Computed values

Formula; Space group; Method; Real part ε1 of the complex permittivity for 633 nm light; Imaginary dielectric function ε2(633 nm)
Sr-Cu compound Sr3Cu4; Cmcm, #63; DFT (r2SCAN); -9.2; 12
Mg-In compound Mg5In2; Cmcm, #63; DFT (r2SCAN); -33; 26
Na3PtSb2 (sodium platinum antimonide); Immm, #71; r²SCAN+rVV10; 10; 9.0
Sr2Cu3ZnAs4 (strontium copper zinc arsenide); P-4m2, #115; DFT (r2SCAN); 9.2; 7.3